DFT results

With DD-r2SCAN, we obtain for a platinum substitutional on silicon in beta-silicon nitride (in its lowest form at each charge) (remark: not checked against measurements) a (0/-) level relative to the valence band maximum of 2.50 eV, a pressure coefficient of the (0/-1) transition level relative to the valence band maximum of 13 meV/GPa and a d[EC − ε(0/-1)]/dP of 1 meV/GPa.
Calculations on a regular Si-Si bond near the interface of Si4O5N2 on Si(001) (1.0 Å into the Si from interface 1, total charge 0, reaction: Si-Si + HF → Si-F + H-Si) with r2SCAN+rVV10 + transition-state theory with a kT/h prefactor (remark: one path at one site in one model; not checked against measurements) yield a lg(kf/s⁻¹), ZPE-corrected, at 125 °C of -1.9, a lg(kf/s⁻¹), ZPE-corrected, at 400 °C of 4.4, a log10 of the backward rate constant in s⁻¹, including ZPE correction, at 125 °C of -9.7 and a log10 of the backward rate constant in s⁻¹, including ZPE correction, at 400 °C of -0.2.
Calculations on one H2O molecule in vitreous Al2O3 (at one cell's lowest site, centred 2.1 Å from the nearest atom of the undisturbed glass, closest contact H to O 1.37 Å, at rest) with r2SCAN+rVV10 (remark: a learned potential made the glass; for the intact gas, which may also react with the glass) yield a highest harmonic frequency of the guest (host atoms fixed) of 3730 1/cm, an ω_harm of the guest (2nd highest mode, fixed host) of 2170 1/cm, a 3rd highest harmonic eigenfrequency of the guest with the glass immobilised of 1490 1/cm, a 4th highest harmonic frequency from the guest-only partial Hessian of 1210 1/cm, a 5th highest harmonic frequency from the guest-only partial Hessian of 860 1/cm and a 6th highest harmonic frequency from the guest-only partial Hessian of 680 1/cm.
Calculations on AlH2(N(CH3)2) on IrAl(110) terminated by both Al and Ir with r2SCAN+rVV10//rev-vdW-DF2 (remark: the same calculation in rev-vdW-DF2 missed its lab check on binding energies; a bond is so stretched that an adsorbate may be little more than its pieces) yield a free energy of adsorption with harmonic vibrational contributions at 200 °C and 10 Pa of -3.01 eV, a free energy of adsorption with harmonic vibrational contributions at 300 °C and 10 Pa of -2.76 eV and a free energy of adsorption with harmonic vibrational contributions at 400 °C and 10 Pa of -2.51 eV.
Calculations on wurtzite AlN co-doped with Ga (16.7% of cation sites) and Gd (16.7% of cation sites) (stress-free, one quasi-random Al32Ga8Gd8N48 cell, single domain) with HSE06 (remark: not checked against measurements) yield a piezoelectric tensor component e33 of 1.51 C m⁻², a piezoelectric tensor component e31 of -0.59 C m⁻², a piezoelectric tensor component e15 of -0.38 C m⁻² and a clamped-film piezoelectric coefficient e31,f of -1.16 C m⁻².
Calculations on InGaZnO4 in the R3m structure with 11.1% Nb occupancy of the Ga positions (dopant density 1.4×10²¹ cm⁻³) (crystal with Ga and Zn in separate layers, periodic array of neutral dopants, at the undoped r2SCAN lattice, site symmetry m, no spin-orbit coupling) with TASK on r2SCAN geometries (remark: the same calculation in HSE06 missed its lab check; another form is close in energy, and other methods may prefer it) yield a calculated change in Eg on adding as many electrons to the undoped host in jellium of -0.034 eV, an upward shift of the absorption onset energy (pristine host, same electron density, uniform neutralising background) of 1.244 eV, a conductivity effective mass of the undoped host with an equal electron concentration in jellium of 0.473 mₑ and a bare plasma frequency ωp of the dopant-free host with equally many electrons in jellium of 1.99 eV.
Calculations on the gas-phase dissociation AlCl(SMe) → Al(SMe) + Cl with ωB97M-V//ωB97X-D3(BJ) (remark: not checked against measurements) yield a 0 K bond dissociation energy of 3.20 eV.
Calculations on the reaction [C2H3O2]* + Ru(EtCp)2 → EtCp* + [C2H3O2]Ru(EtCp)* (Ru(EtCp)2 = bis(ethylcyclopentadienyl)ruthenium) at a full inhibitor layer of acetic acid (bound by AcOH → C2H3O2* + ½ H2; 6.8 per nm²) on Co(0001) (clean surface) (1.47 nm² cell) with optB88-vdW//r2SCAN+rVV10 (remark: not checked against measurements; a surface atom is drawn up, over an unknown barrier; from a constrained structure, not a true saddle) yield a transition-state energy relative to the separated reactants of 5.34 eV and an activation energy Ea referenced to the adsorbed state of 6.14 eV.